AlAsGaP (Pm), periodic 1/1 multilayer | DFT (PBEsol) | mean atomic volume: 21.5 Å³/atom
GaInO$_{2}$, free-standing 2D crystal | DFT (PBE) (remark: doubtful) | ionization energy: 7.37 eV
Cu2NiSn (Cmcm) | DFT-LDA | electronic density of states near the Fermi level (within about 0.4 eV): 0.423 states/eV per atom
AsBrZr, free-standing 2D crystal | PBE+D3(BJ) | unit cell dimension a: 3.785 angstrom | mean nearest-neighbour distance: 2.693 angstrom | out-of-plane distance between the outermost atoms: 3.284 angstrom
AuCuSn (I4/mmm) | LAK | computed E$_{g}$: 0.00 eV
InGaTe2, sheet, two layers, turned 180°, Te over In | PBEsol+D3 | interlayer binding energy of the bilayer: 0.336 J/m2
GeSi$_{3}$Ta$_{2}$Ti$_{2}$ (Pmmm), periodic 1/1 multilayer | DFT (PBE) | electronic density of states near the Fermi level (within about 0.4 eV): 0.504 states/eV per atom
CdS$_{2}$Zn (P3m1) | DFT (PBEsol) | unit cell dimension a: 3.932 angstrom | length of lattice vector c: 6.518 angstrom | crystal density: 4.602 g/cm^3 | mean nearest-neighbour distance: 2.371 angstrom | mean interatomic distance between cadmium and its 4 nearest neighbouring atoms: 2.486 angstrom
In2GaN3 (P3m1) | DFT (PBEsol) | unit cell dimension a: 3.410 angstrom | length of lattice vector c: 8.411 angstrom | crystal density: 6.691 g/cm^3 | mean nearest-neighbour distance: 2.046 angstrom | mean interatomic distance between gallium and its 4 nearest neighbouring atoms: 2.020 angstrom
LiNaTe$_{2}$ (P3m1) | PBE+D3(BJ) | electronic density of states near the Fermi level (within about 0.4 eV): 0.108 states/eV per atom
SrGaSi (Pmma), 1 + 1 superlattice | r2SCAN meta-GGA | crystal density: 4.323 g/cm^3 | mean nearest-neighbour distance: 2.701 angstrom | unit cell dimension a: 4.490 angstrom | lattice parameter b: 4.344 angstrom | length of lattice vector c: 14.61 angstrom | mean interatomic distance between silicon and its 3 nearest neighbouring atoms: 2.457 angstrom
IPTi$_{2}$ (P$\bar{6}$m2) | PW91 | computed E$_{g}$: 0.00 eV